Computed values

ZrNiGe (P4/nmm) / r²SCAN+rVV10 / electronic DOS in a window of about ±0.2 eV centered on the Fermi energy 0.486 states/eV per atom
Cd5Se2Te3 (Cm), substitutional phosphorus on the selenium site (PSe), 1 in 6 / DFT-r2SCAN / cell length a 7.784 Å / unit-cell edge length b 22.56 Å / lattice parameter c 4.487 Å / mean dopant–neighbour distance over the 4 closest atoms 2.509 Å / volume change per atom -0.982 %
(010)-oriented YGe2NbO6 surface (Amm2), 6.2 Å film / DFT-HSE06 / surface energy γ 0.54 J m-2
CrMo3Fe2 (Amm2) / PBEsol+DMFT / calculated energy band gap 0.00 eV
zinc telluride, substitutional sulfur on the tellurium site (STe), 3.7% S / DFT-HSE06 / cell length a 6.120 Å / mean dopant–neighbour distance over the 4 closest atoms 2.432 Å / volume change per atom -1.234 %
Zr2SeTe3, two-dimensional (2D) nanosheet / DFT-r2SCAN (remark: doubtful: the k-points may have missed a band edge, or a crossing of bands) / calculated highest occupied to lowest unoccupied eigenvalue gap 0.021 eV
(110)-oriented BaHfWN4 surface (P21/m), 7.9 Å film / DFT-r2SCAN / surface energy γ 0.91 J m-2
Ga4P3As (Pm), neutral P vacancy (site 4 of 6), 32-atom cell, from the pure elements / SG4 (remark: doubtful: it includes the strain energy of another functional's geometry) / ΔEf 3.12 eV
(111)-oriented Tl2ReCl6 surface (Fm-3m), 16.9 Å film / DFT-HSE06 (remark: not the ground state) / magnetic moment 0.33 μB per atom
MgScGa (P63/mmc), (10-10) surface, 12.3 Å film / r²SCAN+SOC / work function 3.89 eV
ScRuNiZn (F-43m) / DFT-PBEsol / atomic volume 13.9 Å3/atom
TlMnAsI6 (P312), neutral iodine vacancy (VI), 27-atom cell, from the pure elements / r²SCAN+rVV10 (remark: doubtful: it includes the strain energy of another functional's geometry) / ΔEf 2.05 eV
TaW2Mo2Si10 (I4/mmm) / rev-vdW-DF2 / E_f -0.39 eV/atom
Ti3MoGa2 (Cmmm) / SG4 / electronic DOS in a window of about ±0.2 eV centered on the Fermi energy 0.421 states/eV per atom
CaCoSi (P4/nmm), Au substituting for Co, 1 in 8 / DFT-HSE06 / electronic DOS in a window of about ±0.4 eV centered on the Fermi energy 0.318 states/eV per atom
Ta5Nb4Pt, film, in (110) orientation,, about 9 Å thick ({110} on the underlying cubic axes), with Hf for the outermost Nb / DFT-HSE06 / calculated energy band gap 0.00 eV